[RPBE ΔSCF on r2SCAN+rVV10 geometries] Mo(110) surface with a 1/2 ML (2×1) oxygen overlayer in threefold sites, surface Mo atom (bonded to 2 O and 10 Mo, and to O and N of the adsorbate; 0.9 Å below the adsorbate-free surface's top heavy atom) beside intact adsorbed N2O, adsorbed at a surface density of 0.89 × 10¹⁴ per cm² (remark: at best metastable, as a reacted form is lower): Mo 3d5/2 binding energy (referenced to the Fermi level, calibrated to one measured line) = 228.51 eV, ΔBE(Mo 3d5/2) vs. the substrate peak = 0.62 eV
[DFT (r2SCAN)] host Hf-O bond close to the interface of an amorphous HfO₂ film on amorphous SiO₂, 2.1 Å into the amorphous HfO2 from interface 1, total charge 0, reaction: Hf-O + HF → Hf-F + H-O (remark: one path at one site in one model; not checked against measurements): energy of the initial state with respect to the neutral site plus free HF = -0.10 eV, energy at the top of the minimum-energy path relative to the unreacted neutral site and isolated HF = 1.02 eV, ΔE_FS vs. neutral site + HF(g) = 0.98 eV
[DFT (r2SCAN)] amorphous In-Ga-Zn oxide (In:Ga:Zn = 2:1:2), O atom (neighbours Zn at 1.91 Å (which has 4 O), In at 2.14 Å (5 O), In at 2.21 Å (6 O), Zn at 2.24 Å (5 O)), defect-free, quenched sample 2 (remark: not checked against measurements; a learned potential made the glass): O 1s binding energy shift in the initial-state approximation, relative to the O mean in the pristine film = -0.40 eV
[optB88-vdW//rev-vdW-DF2] hydrogen adatom on CO-precovered ruthenium (0001) (3.8 × 10¹⁴ CO per cm²), supercell area of 1.59 nm² (remark: the same calculation in rev-vdW-DF2 missed its lab check on clean surfaces; the clean surface's cell may differ in width): adsorption energy penalty vs. the clean surface (positive = weaker binding) = 0.06 eV
[r2SCAN with half a core hole] amorphous In-Ga mixed oxide with a molar In-to-Ga ratio of 3:1, O atom (neighbours Ga at 1.88 Å (which has 4 O), In at 2.16 Å (6 O), In at 2.25 Å (5 O), In at 2.25 Å (6 O)), melt-quench model no. 3, without defects, 1 eV smearing, energy calibration from the experimental ZnO peak position (remark: such values missed their lab check; a learned potential made the glass): photon energy at which the O K-edge absorption cross section first reaches 0.25 Mb = 532.00 eV, centroid energy of the O K-edge absorption spectrum between 528 and 548 eV = 538.91 eV, energy of the 1st of 2 peaks in the oxygen K-edge X-ray absorption spectrum = 536.0 eV, O K-edge absorption peak energy (2nd of 2 peaks) = 538.7 eV
[DD-PBE0 on HSE06 geometries] quartz (silicon(IV) oxide) in P3₂21, substitutional Ir on the Si site, charge -3, spin 1, about C1 symmetry, nucleus: O with 2 Si at 1.61 Å, 3.37 Å from the atom with the most spin (remark: the ground state is unsure): isotropic hyperfine interaction with the oxygen-17 nucleus = -4.18 MHz, A_dip(¹⁷O) (A∥ = A_iso + 2A_dip) = -0.76 MHz, ¹⁷O quadrupole coupling constant = -5.85 MHz, atomic spin population (Voronoi partitioning) = 0.019 electrons
[DFT (r2SCAN)] monoclinic hafnium(IV) oxide in P2₁/c, B interstitial, net magnetization 1 μB (q = -2), 0 μB (q = -3), metastable geometry for q = -3 (remark: one charge is never the lowest (negative U)): configuration-coordinate difference ΔQ between the q = -2 and q = -3 equilibrium geometries = 2.87 amu^½ Å, largest atomic displacement between the -2 and -3 charge states = 0.15 Å
[r2SCAN+rVV10] PhEt adsorbed on hydroxylated α-Al2O3(0001), with 15.3 bridging OH per nm², 0.73 intact molecules per nm²: total Bader charge summed over the adsorbate atoms, net of nuclear charge = 0.02 e, E_vac(after adsorption) − E_vac(before adsorption) = -0.03 eV
[r2SCAN + spin-orbit coupling + Boltzmann transport with a constant mean free path] SrPd2Bi2 in P21/m, r2SCAN structure, axes b < a < c (remark: the same calculation in r2SCAN missed its lab check; without dispersion, so weakly bound layers or chains may lie too far apart; so anisotropic that a polycrystal's value can lie far from the mean): n_H(295 K) from the magnitude of the mean Hall coefficient = 2.98 ×10²² cm⁻³, μ_H/λ at 295 K (mean free path λ in nm) = 0.900 cm2/V·s
[DFT (r2SCAN)] copper in Fm3̄m, 3-layer microtwin on (111), both interfaces combined (remark: not checked against measurements): planar fault energy = 48.5 mJ/m², unrelaxed fault energy = 48.9 mJ/m²
[r2SCAN ΔSCF] amorphous Ga-Zn mixed oxide with a molar Ga-to-Zn ratio of 1:5, Zn atom (neighbours O at 1.88, 1.99 and 2.03 Å; H at 1.63 Å; nearest metal Zn at 2.65 Å; 1.63 Å from the defect) at an O vacancy holding one H (charge +1; as H on metal; the missing O was bonded to 4 Zn; nearest metals Zn at 1.7 Å, Zn at 2.1 Å, Zn at 2.7 Å, Zn at 2.7 Å and Ga at 3.2 Å) (remark: not checked against measurements; a learned potential made the glass; without the cell's charged background, about 0.2 eV higher per unit of positive charge): Zn 2p chemical shift in binding energy, referenced to the average of all Zn sites in the defect-free film = 0.15 eV
[optB88-vdW//rev-vdW-DF2] reaction Ru(dmbd)(CO)* → Ru(CO)* + dmbd* on Al-terminated RuAl(100), dmbd: 2,3-dimethylbutadiene (remark: the same calculation in rev-vdW-DF2 missed its lab check; a much lower path may exist; only an estimate, as no saddle converged): activation energy from the adsorbed reactant = 1.40 eV
[RPBE//r2SCAN+rVV10] Ge(111), with one H on each top Ge atom, etch step (*Ge)GeI3 → *GeI + GeI2(g) (GeI2 leaving), 1.25 nm² cell (remark: r2SCAN+rVV10 missed its lab check on barriers): forward barrier height ΔE‡ = 0.72 eV, E_a,rev (from adsorbed products) = 0.66 eV, overall energy barrier (largest increase from any state to a subsequent one, including desorption) = 0.72 eV
[PBE0-D3(BJ)//ωB97X-D3(BJ)] gaseous Fe(PF3)3, name: tris(trifluorophosphine)iron (remark: not checked against measurements; a ground state's spin is unsure): adiabatic electron affinity (EA_a) = 1.98 eV, anion vertical detachment energy = 2.27 eV
[harmonic transition-state theory on RPBE//rev-vdW-DF2] surface decomposition of SiH₃Cl* to SiH₂Cl* + H* on the Si termination of CoSi₂(111) (remark: DFT didn't follow the whole path; the reactant is unbound in this method, so this means little): log10(k_f/s⁻¹) at 200 °C = 8.7, log10(k_f/s⁻¹) at 300 °C = 9.4, log10(k_f/s⁻¹) at 400 °C = 9.9
[r2SCAN + a Boltzmann size-effect model] CsCl-type rhodium aluminide, single-crystalline, (110) top surface, in-plane current with I ⟂ [001], specularity parameter p = 0 at all surfaces (remark: not checked against measurements; its bulk resistivity comes from a calculation that missed its lab check): ρ_film (5 nm, 295 K) = 12.8 μΩ cm, ρ_film (10 nm, 295 K) = 9.36 μΩ cm, ρ_film (20 nm, 295 K) = 7.19 μΩ cm